ordered W0.5Mo0.5S2 [#164], missing sulfur atom, Wyckoff position 2d (1/3, 2/3, 0.44), most favorable growth conditions for the defect by r2SCAN+rVV10 with HSE06 band edges => formation energy in the 0 charge state with the Fermi level at the valence band maximum 1.77 eV, formation energy in the -1 charge state with the Fermi level at the valence band maximum 2.68 eV, formation energy in the -2 charge state with the Fermi level at the valence band maximum 3.75 eV
Ca2Pd3Ge(0001) [#166], terminated by half a plane of Ge over Ca by r²SCAN => outward relaxation of surface Ge atoms relative to the slab center -0.22 Å
La2SnS5 [#55], antimony incorporated on the tin sublattice, under the most favorable growth conditions for the defect by r2SCAN with HSE06 band edges => formation energy in the +1 charge state with the Fermi level at the valence band maximum -0.21 eV, formation energy in the 0 charge state with the Fermi level at the valence band maximum 0.20 eV, formation energy in the -1 charge state with the Fermi level at the valence band maximum 0.73 eV
tau7-Fe2Al3Si3, neutral missing silicon atom, in the silicon-rich limit, 4e position at fractional coordinates 0.18, 0.62, 0.65 by r²SCAN => formation energy E_f 1.06 eV
Sc2TeO6 [P42/mnm], Sb on Te's site, in the growth that favours it most by r2SCAN with HSE06 band edges (remark: further charges may be stable) => formation energy in the 0 charge state with the Fermi level at the valence band maximum 1.95 eV, formation energy in the -1 charge state with the Fermi level at the valence band maximum 2.55 eV
M-type YTaO4, chlorine incorporated on the oxygen sublattice, at (0.16, 0.29, 0.66), Wyckoff 8f by r2SCAN with HSE06 band edges (remark: further charges may be stable) => (0/+1) donor level above the valence band 4.26 eV, (0/+1) donor level below the conduction band 1.46 eV
BiGeTe3 [P-31m], Sb on Te's site by r2SCAN+rVV10 with HSE06 band edges => (0/+1) donor level above the valence band 0.01 eV, (0/+1) donor level below the conduction band 0.74 eV, (−1/0) acceptor level above the valence band 0.01 eV, (−1/0) acceptor level below the conduction band 0.74 eV
SnBrCl [Pnma], (101) surface, ending in 2 Br over Sn, from the bulk band edges by HSE => VBM depth below vacuum 6.88 eV